Simulation summary

| compound | system | theory | remark | result |
|---|---|---|---|---|
| free-standing (011) slab of polar orthorhombic (Pca21) Hf0.5Zr0.5O2 with 8 cation layers | 3 HF adsorbed for every 37 Å² of each face, alternately stacked Hf and Zr planes, polar direction parallel to c | r2SCAN+rVV10 | not checked against measurements | mean cation–anion bond length in cation layer 1 (numbered from the positively polarized face) 2.091 Å; mean cation–anion bond length in cation layer 2 (numbered from the positively polarized face) 2.130 Å; mean cation–anion bond length in cation layer 3 (numbered from the positively polarized face) 2.129 Å; mean cation–anion bond length in cation layer 4 (numbered from the positively polarized face) 2.128 Å; mean cation–anion bond length in cation layer 5 (numbered from the positively polarized face) 2.121 Å; mean cation–anion bond length in cation layer 6 (numbered from the positively polarized face) 2.130 Å |
| freestanding ZrO2 membrane with (010) faces and 6 cation layers, derived from the monoclinic P21/c polymorph | adsorbate-free (1 × 2) surface unit cell | r2SCAN+rVV10 | not checked against measurements | ⟨d_bond⟩ in cation layer 1 from the surface (both faces averaged) 2.092 Å; ⟨d_bond⟩ in cation layer 2 from the surface (both faces averaged) 2.145 Å; ⟨d_bond⟩ in cation layer 3 from the surface (both faces averaged) 2.136 Å |
| isolated HfO2(100) slab of 3 cation layers cleaved from the bulk polar orthorhombic Pmn21 phase | Miller indices referred to a 3.4 × 5.1 × 3.8 Å cell, clean surface | r2SCAN+rVV10 | not checked against measurements; it may have no barrier to the lower form; only metastable | ⟨d_bond⟩ in cation layer 1 from the surface (both faces averaged) 2.048 Å; ⟨d_bond⟩ in cation layer 2 from the surface (both faces averaged) 2.106 Å |
| a free-standing (10-10) film of 6 cation layers cut from wurtzite (P63mc) AlN | 2×1 cell, with 2 HF taken up on each face per 31 Å² cell | r2SCAN+rVV10 | not checked against measurements | ⟨d_bond⟩ in cation layer 1 from the surface (both faces averaged) 1.845 Å; ⟨d_bond⟩ in cation layer 2 from the surface (both faces averaged) 1.888 Å; ⟨d_bond⟩ in cation layer 3 from the surface (both faces averaged) 1.888 Å |